Compound	Space group	System	Method	Remark	Substitutional energy [eV]
Ag₇Pd₂	P6̄2m	silver-site indium (In_Ag) (13-fold site), 1/21 substitution	PET-OMAD-S (machine-learned potential)	-	-0.87
Ga₂ZnIr₄Fe	P4/mmm	gallium-site tin (Sn_Ga) (site 1 of 2), 1/8 substitution	SevenNet-l3i5 (machine-learned potential)	doubtful: it relaxed to a cell whose proportions differ from the given one's by over 8%	0.87
Na2ScSbSe4	P2/m	Ge substituting for Sb, 1 in 4	rVV10	doubtful: it includes the strain energy of another functional's geometry	0.40
Ca2FeN2	C2/m	S substituting for N (next to 2 Fe), 1 in 12	r2SCAN meta-GGA	not the ground state; doubtful: the cells may be in different spin or electronic states, so their differences needn't come from the stated change	-0.84
ordered HfSe₁.₅Te₀.₅	P3m1	tellurium-site phosphorus (P_Te) (site 1 of 2), 1/8 substitution	rVV10	-	0.63
InGa2AlAs4	P-42m	Sn substituting for In, 1 in 4	GGA-PBEsol	-	0.98
Zn₂HgMgSe₄	Cm	mercury-site gallium (Ga_Hg), 1/4 substitution	PET-MAD-S 1.6 (machine-learned potential)	-	-0.70
La2Y2Lu2O9	P-3m1	Zr substituting for Y, 1 in 6	GGA-PBEsol	-	1.72
PdRuYSi₂	I4̄m2	silicon-site lead (Pb_Si), 1/10 substitution	r2SCAN+SOC	doubtful: it includes the strain energy of another functional's geometry	2.50
Ga₂CuNi₃Zr₂	P3m1	gallium-site tin (Sn_Ga) (next to 3 Cu and 3 Ni), 1/8 substitution	r2SCAN meta-GGA	-	0.45
Ir₄YCa	F4̄3m	yttrium-site strontium (Sr_Y), 1/4 substitution	vdW-DF3-opt2	-	1.58
HgSn₂Pb₂S₅	Cm	sulfur-site bromine (Br_S) (site 5 of 5), 1/15 substitution	r2SCAN+rVV10	doubtful	0.16